formula & space group & theory & E$_{f}$ [eV atom⁻¹] \\
\hline
CuPdSb$_{2}$ & P-3m1, trigonal & DFT (r2SCAN) & -0.21 \\
Cu$_{2}$Mo$_{3}$ & I4/mmm, tetragonal & hybrid DFT (HSE06) & 0.33 \\
AlCu$_{2}$BSe$_{4}$ & I-4, tetragonal & DFT (r2SCAN) & -0.46 \\
InAg$_{4}$Y & F-43m, cubic & optB88-vdW & -0.24 \\
ZnBeMg$_{2}$S$_{4}$ & R3m, rhombohedral & DFT (r2SCAN) & -1.32 \\
Al$_{5}$As$_{2}$Bi$_{3}$ & R3m, rhombohedral & PET-OMat-S (machine-learned potential) & -0.06 \\
AlIn$_{2}$As$_{2}$Sb & Cm, monoclinic & PET-OMat-S (machine-learned potential) & -0.23 \\
Sr$_{3}$AsCl$_{3}$ & Pm-3m, cubic & DFT (LDA) & -2.20 \\